* C₄H₁₃GaN₂ (P-1): r2SCAN+rVV10 average Bader charge of N -0.83 e, average Bader charge of H 0.04 e, average Bader charge of Ga 1.44 e, average Bader charge of C -0.06 e
* Cs₂AuHCl₆ (I4/mmm): r2SCAN+rVV10 average Bader charge of Cs 0.88 e, average Bader charge of Au 0.83 e, average Bader charge of H 0.41 e, average Bader charge of Cl -0.50 e
* Zr₂TiCo₃ (Imma): r2SCAN average Bader charge of Zr 1.35 e, average Bader charge of Ti 1.31 e, average Bader charge of Co -1.33 e
* Sc₃PdAg₂ (P4/mmm): r2SCAN average Bader charge of Sc 1.57 e, average Bader charge of Pd -1.74 e, average Bader charge of Ag -1.48 e
* TaPd6Ga (P4/mmm): r2SCAN average Bader charge of Ta 1.65 e, average Bader charge of Pd -0.38 e, average Bader charge of Ga 0.62 e
* MnRu4Al5 (P4/mmm): r2SCAN average Bader charge of Mn -0.27 e, average Bader charge of Ru -2.28 e, average Bader charge of Al 1.88 e
* Sc2ZrRu3 (P-3m1): r2SCAN average Bader charge of Sc 1.50 e, average Bader charge of Zr 1.48 e, average Bader charge of Ru -1.49 e
* FeTaNb₂Se₁₀ (Pm): r2SCAN+rVV10 average Bader charge of Fe 0.75 e, average Bader charge of Ta 1.74 e, average Bader charge of Nb 1.65 e, average Bader charge of Se -0.58 e
* ScTaB4 (P6/mmm): r2SCAN average Bader charge of Sc 1.51 e, average Bader charge of Ta 1.58 e, average Bader charge of B -0.77 e
* Ca₂CuRhO₆ (P2₁/c): r2SCAN average Bader charge of Ca 1.61 e, average Bader charge of Cu 1.39 e, average Bader charge of Rh 1.82 e, average Bader charge of O -1.07 e
* TlGeBr₂Cl (Cm): r2SCAN+rVV10 average Bader charge of Tl 0.76 e, average Bader charge of Ge 1.04 e, average Bader charge of Br -0.58 e, average Bader charge of Cl -0.65 e
* Ba₃MnN₄ (Pbca): r2SCAN average Bader charge of Ba 1.39 e, average Bader charge of Mn 1.55 e, average Bader charge of N -1.43 e
* HoCo₃B₂ (P6/mmm): r2SCAN average Bader charge of Ho 1.52 e, average Bader charge of Co -0.19 e, average Bader charge of B -0.48 e
* TaW (P2₁/m): r2SCAN average Bader charge of Ta 0.47 e, average Bader charge of W -0.47 e
* Dy3Ni7B2 (P63/mmc): r2SCAN average Bader charge of Dy 1.40 e, average Bader charge of Ni -0.50 e, average Bader charge of B -0.35 e
* ScFe2B6 (Immm): r2SCAN average Bader charge of Sc 1.68 e, average Bader charge of Fe 0.49 e, average Bader charge of B -0.44 e
* La₂NiAu₂ (C2/m): r2SCAN average Bader charge of La 1.50 e, average Bader charge of Ni -0.54 e, average Bader charge of Au -1.24 e
* Sc4Co2PtZn (R-3m): r2SCAN average Bader charge of Sc 1.51 e, average Bader charge of Co -1.22 e, average Bader charge of Pt -2.30 e, average Bader charge of Zn -1.31 e
* Mg₂AuAlSe₄ (I-42m): r2SCAN+rVV10 average Bader charge of Mg 1.65 e, average Bader charge of Au 0.02 e, average Bader charge of Al 2.24 e, average Bader charge of Se -1.39 e
* Rh2CuSn2 (Pmma): r2SCAN average Bader charge of Rh -0.64 e, average Bader charge of Cu 0.02 e, average Bader charge of Sn 0.63 e
* Sc₄Pd₂Ga (R-3m): r2SCAN average Bader charge of Sc 1.47 e, average Bader charge of Pd -2.35 e, average Bader charge of Ga -1.17 e
* Li₂YUF₈ (I-4): r2SCAN+U average Bader charge of Li 0.92 e, average Bader charge of Y 2.41 e, average Bader charge of U 2.40 e, average Bader charge of F -0.83 e
* Nb₂SiSe₄ (P2₁/c): r2SCAN+rVV10 average Bader charge of Nb 1.31 e, average Bader charge of Si 0.41 e, average Bader charge of Se -0.76 e
* C₆H₁₈AsCl₂NSi₂ (P-1): r2SCAN+rVV10 average Bader charge of N -2.02 e, average Bader charge of H 0.03 e, average Bader charge of Si 2.99 e, average Bader charge of C -0.81 e, average Bader charge of As 1.42 e, average Bader charge of Cl -0.52 e